Computed values

Q: What does r2SCAN with a full core hole give for an O atom (neighbours Zn at 2.09 Å (which has 5 O), Ga at 2.11 Å (5 O), In at 2.14 Å (5 O), In at 2.18 Å (5 O)) in amorphous InGaZnO4 (a-InGaZnO4) (sample 2, generated by quenching, no defect introduced, smeared by 1 eV, energy axis anchored to the peak position measured for ZnO) (remark: such values missed their lab check; a learned potential made the glass)?
A: The onset of the O K-edge absorption (where the cross-section reaches 0.25 Mb) is 531.66 eV, the centroid of the O K-edge absorption (over 528 to 548 eV) is 538.40 eV, the peak energy of the O K-edge absorption (1st of 5 peaks) is 533.0 eV, the peak energy of the O K-edge absorption (2nd of 5 peaks) is 534.7 eV, the peak energy of the O K-edge absorption (3rd of 5 peaks) is 537.2 eV and the peak energy of the O K-edge absorption (4th of 5 peaks) is 540.3 eV.

Task: estimate the transition-state theory on rev-vdW-DF2//r2SCAN+rVV10 result for the reaction O-H* + Hf(NMe2)4 → O-Hf(NMe2)3* + HNMe2 (Hf(NMe2)4 = tetrakis(dimethylamido)hafnium) at a full inhibitor layer of hexanethiol (bound by HexSH + OH* → C6H13S* + H2O; 4.2 per nm²), less one molecule per cell, on a-HfO2 (6.7 OH/nm²) (1.19 nm² slab cell, gas phase at 10 Pa) (remark: not checked against measurements; an unconfirmed saddle; one patch of a glass that a learned potential made; the separated products may be too high; with estimated vibrations).
Answer: log10 of the net rate per site in s⁻¹, ignoring competing reactions (150 °C) -16.8, log10 of the net rate per site in s⁻¹, ignoring competing reactions (250 °C) -15.0 and log10 of the net rate per site in s⁻¹, ignoring competing reactions (350 °C) -13.7

Task: estimate the r2SCAN+rVV10//rev-vdW-DF2 result for loss of one H atom from adsorbed AlH(CH3)I to the surface, forming Al(CH3)I* and H*, on Al-terminated CuAl2(001) (θ phase) (remark: this method puts whole depositions too far uphill).
Answer: reaction energy (each species adsorbed separately) 0.37 eV

Q: What does rev-vdW-DF2 give for the dissociation of adsorbed CH3CH2CH into adsorbed CH3CH2C and H on Ru(10-11) (remark: this method missed its lab check)?
A: The activation barrier from the adsorbed reactant is 0.20 eV.

Q: What does LDA give for perovskite SrTiO3 with 1 Ba for Sr in 4 formula units ((001) film clamped to the lattice of LaNiO3, space group Cmm2) (remark: not checked against measurements; for one orientation of the dopants)?
A: The strain energy relative to the stress-free cell is 120.0 meV per formula unit, the mean in-plane stress (positive if tensile) is -10.4 GPa and the imposed biaxial strain (positive if tensile) is -3.11 %.

Task: estimate the scalar-relativistic PBE0 result for a free pair of neutral boron and molybdenum atoms (lowest potential curve found, separated-atom asymptote set to zero) (remark: not checked against measurements).
Answer: interaction energy (0.4 Å apart) 864.6 eV, interaction energy (0.45 Å apart) 624.3 eV, interaction energy (0.5 Å apart) 462.1 eV, interaction energy (0.6 Å apart) 267.8 eV, interaction energy (0.7 Å apart) 159.8 eV and interaction energy (0.8 Å apart) 95.04 eV

Task: estimate the LAK on r2SCAN geometries result for β-Ga2O3 (C2/m) with Ce on 4.17% of the Ga sites (1.6×10²¹ cm⁻³) (periodic array of neutral dopants, site beside 6 O, at the undoped r2SCAN lattice, site symmetry m, no spin-orbit coupling) (remark: the same calculation in HSE06 missed its lab check; dopant states pin the Fermi level, so the carrier count is an estimate).
Answer: rise of the absorption edge (undoped host with as many electrons in rigid bands) 0.367 eV, optical effective mass (undoped host with as many electrons in rigid bands) 0.321 m_e and unscreened plasma energy (undoped host with as many electrons in rigid bands) 0.826 eV

Task: estimate the RPBE on rescaled r2SCAN geometries result for a freestanding 4.97-nm-thick (0001)-oriented thin film of Os (P6_3/mmc) (23-layer slab).
Answer: density of states at the Fermi level 0.718 states/(eV atom)

Task: estimate the ωB97M-V//ωB97X-D3(BJ) result for loss of neutral OCH2CF3 from SiH3(OCH2CF3)⁻ to form SiH3⁻ in the gas phase (remark: not checked against measurements; the ion is at best metastable).
Answer: dissociation energy at 0 K 2.61 eV

Q: What does LDA give for Hf0.5Zr0.5O2 (Pca2₁) doped with Ti at 6.25% of the cation sublattice (cell and ions relaxed to zero stress, single Hf15Zr15Ti2O64 SQS cell) (remark: not checked against measurements)?
A: The mean optical permittivity is 5.48.

Q: What does ωB97X-D3(BJ) give for gaseous ZrClBr⁻ (doublet, anion of: bromochlorozirconium) (remark: a ground state's spin is unsure)?
A: The harmonic wavenumber (mode 1 of 4 in ascending order) is 37 cm-1, the harmonic wavenumber (mode 2 of 4 in ascending order) is 40 cm-1, the harmonic wavenumber (mode 3 of 4 in ascending order) is 224 cm-1 and the harmonic wavenumber (mode 4 of 4 in ascending order) is 340 cm-1.

Task: estimate the r2SCAN+rVV10 result for one N2 molecule in non-crystalline Si4O5N2 (diffusion bottleneck of a single cell, ring with 6 Si, 3 N and 3 O, center 1.89 Å from the nearest atom of the guest-free host, shortest contact d(N–O) = 2.50 Å) (remark: a learned potential made the glass).
Answer: length of the hop over the barrier 5.6 Å, largest net move of an atom of the glass in the hop over the barrier 0.5 Å, barrier of that single hop from its shallower side (at coarser settings) 0.61 eV and barrier of that single hop from its deeper side (at coarser settings) 1.21 eV